RhPt4 (I4/m), (110) surface, 4.4 Å film | SOGGA | D(E) averaged from about 0.2 eV below to about 0.2 eV above EF: 2.226 states/eV per atom
LaIrIn2 (Cmcm), (010) surface, 5.1 Å film | BEEF-vdW | D(E) averaged from about 0.2 eV below to about 0.2 eV above EF: 0.957 states/eV per atom
dititanium nitride (P-31m, No. 162), (11-20) face, 10.2 Å film | DFT (r2SCAN) | D(E) averaged from about 0.2 eV below to about 0.2 eV above EF: 0.955 states/eV per atom
CaCu4Mg2, (100)-cut slab, about 8 Å thick (on the ordered crystal's own axes), with Ag for the outermost Cu | DFT-PBEsol (remark: doubtful) | D(E) averaged from about 0.2 eV below to about 0.2 eV above EF: 0.307 states/eV per atom
Co2La6N (C2/m, No. 12), (010) face, 5.7 Å film | WC | D(E) averaged from about 0.2 eV below to about 0.2 eV above EF: 1.063 states/eV per atom
La2Rh3Ge (P63/mmc), (10-10) surface, 9.7 Å film | DFT-PBEsol | D(E) averaged from about 0.2 eV below to about 0.2 eV above EF: 0.723 states/eV per atom
Hf2S4Se2V (C2/m, No. 12), nanosheet, 1 layer | r2SCAN+D3(BJ) | D(E) averaged from about 0.2 eV below to about 0.2 eV above EF: 0.186 states/eV per atom | spin polarization P close to the Fermi level: 83.61 % | maximum local spin moment: 1.156 Bohr magnetons
C3Nb3Zr (R3m, No. 160), (11-20) face, 6.3 Å film | DFT-PBEsol | D(E) averaged from about 0.2 eV below to about 0.2 eV above EF: 0.778 states/eV per atom
TaMoN (P4/nmm) | DFT (r2SCAN) | D(E) averaged from about 0.2 eV below to about 0.2 eV above EF: 0.260 states/eV per atom
Ti2NbGe6, (001) film, about 14 Å thick ({0001} on the underlying hexagonal axes) | optB88-vdW | D(E) averaged from about 0.2 eV below to about 0.2 eV above EF: 0.713 states/eV per atom
VHf2NbC4 (C2/m), (010) surface, 7.9 Å film | DFT (r2SCAN) | D(E) averaged from about 0.2 eV below to about 0.2 eV above EF: 0.275 states/eV per atom
Ir5Pd (P-3m1, No. 164), (10-10) face, 7.0 Å film | DFT-PBEsol (remark: doubtful) | D(E) averaged from about 0.2 eV below to about 0.2 eV above EF: 1.242 states/eV per atom
Co4Fe (P-3m1, No. 164), (0001) face, 20.2 Å film | hybrid DFT (HSE06) | D(E) averaged from about 0.2 eV below to about 0.2 eV above EF: 0.269 states/eV per atom | spin polarization P close to the Fermi level: -23.21 % | maximum local spin moment: 3.065 Bohr magnetons
AsCuZn (F-43m, No. 216), (110) face, 8.1 Å film | DFT (LDA) | D(E) averaged from about 0.2 eV below to about 0.2 eV above EF: 0.198 states/eV per atom
HfTi2Si2 (P4/mbm), (100) surface, 3.4 Å film | DFT-PBEsol | D(E) averaged from about 0.2 eV below to about 0.2 eV above EF: 1.520 states/eV per atom
Pd4Si, (101) film, about 9 Å thick, with Pt for the outermost Pd | vdW-DF2 | D(E) averaged from about 0.2 eV below to about 0.2 eV above EF: 0.454 states/eV per atom
Ag3In3Zn (P6_3/mmc, No. 194), (0001) face, 6.7 Å film | HISS | D(E) averaged from about 0.2 eV below to about 0.2 eV above EF: 0.494 states/eV per atom
NbTa4 (I4/m, No. 87), (001) face, 11.5 Å film | rev-vdW-DF2 | D(E) averaged from about 0.2 eV below to about 0.2 eV above EF: 1.099 states/eV per atom
CN3Nb2Ta2 (P-3m1, No. 164) | HSE12 | D(E) averaged from about 0.2 eV below to about 0.2 eV above EF: 0.282 states/eV per atom
D022 MoNi3 (I4/mmm, No. 139), (100) face, 3.5 Å film | HISS | D(E) averaged from about 0.2 eV below to about 0.2 eV above EF: 0.660 states/eV per atom
Hf2TaC2N (P3m1) | DFT-PBEsol | D(E) averaged from about 0.2 eV below to about 0.2 eV above EF: 0.269 states/eV per atom | Voigt–Reuss–Hill shear modulus: 193.6 GPa | Young's modulus (Voigt–Reuss–Hill average): 473.0 GPa | C11: 531.1 GPa | C12: 145.7 GPa | C13: 173.3 GPa
BaPRu (P4/nmm, No. 129), (100) face, 6.0 Å film | DFT (LDA) | D(E) averaged from about 0.2 eV below to about 0.2 eV above EF: 0.836 states/eV per atom
BaCa4Sr8, (100)-cut slab, about 7 Å thick (on the ordered crystal's own axes) | hybrid DFT (HSE06) | D(E) averaged from about 0.2 eV below to about 0.2 eV above EF: 1.010 states/eV per atom
AuPt3Zn4 (P4/mmm, No. 123) | WC | D(E) averaged from about 0.2 eV below to about 0.2 eV above EF: 0.235 states/eV per atom